We ran SevenNet-0 (machine-learned potential) on Mg6S2SeTe3 (Cm) (remark: without LO-TO splitting) and found that its highest Γ-point phonon frequency is 323 cm^-1.
When tetragonal germanium dioxide (-3.6% uniaxial strain along [001]) is calculated with rigid-ion Morse (force field) (remark: without LO-TO splitting), the highest Γ-point phonon frequency is 987 cm^-1. Measurements on unstrained GeO2 (rutile, P42/mnm) find a highest zone-centre phonon of 870 cm⁻¹ (B2g Raman).
When InBN2 (P3m1) is calculated with PET-OMAD-S (machine-learned potential) (remark: without LO-TO splitting), the highest Γ-point phonon frequency is 1128 cm^-1.
When Pb4S3Se (Cmmm) (-1.5% biaxial strain in the (001) plane) is calculated with DFT-PBE (remark: without LO-TO splitting), the highest Γ-point phonon frequency is 213 cm^-1.